Computed values

[PET-OMat-S (machine-learned potential)] tetragonal SrRuFeP2 (I-4m2) (remark: without LO-TO splitting): highest phonon wavenumber at q = 0 (without LO–TO splitting) = 411 cm-1
[MACE-MPA-0 (machine-learned potential)] monoclinic Ga5Te6 (C2/m) (remark: without LO-TO splitting): highest phonon wavenumber at q = 0 (without LO–TO splitting) = 158 cm-1
[r2SCAN meta-GGA] tetragonal Li8Pb (I4/mmm) (remark: without LO-TO splitting): highest phonon wavenumber at q = 0 (without LO–TO splitting) = 326 cm-1
[r2SCAN meta-GGA] cubic LiLuNiGe (F-43m) (remark: without LO-TO splitting): highest phonon wavenumber at q = 0 (without LO–TO splitting) = 404 cm-1
[MACE-MPA-0 (machine-learned potential)] monoclinic ZrCo3Ge4 (Pm) (remark: without LO-TO splitting): highest phonon wavenumber at q = 0 (without LO–TO splitting) = 277 cm-1
[PET-OMat-S+D3(BJ) (machine-learned potential)] rhombohedral Ga4AlPN6 (R3) (remark: without LO-TO splitting): highest phonon wavenumber at q = 0 (without LO–TO splitting) = 998 cm-1
[MACE-MPA-0 (machine-learned potential)] tetragonal MgLi4P2 (P42/mnm) (remark: without LO-TO splitting): highest phonon wavenumber at q = 0 (without LO–TO splitting) = 484 cm-1
[PET-MAD-S 1.6 (machine-learned potential)] monoclinic Cu4Ag2Al9 (C2/m) (remark: without LO-TO splitting): highest phonon wavenumber at q = 0 (without LO–TO splitting) = 339 cm-1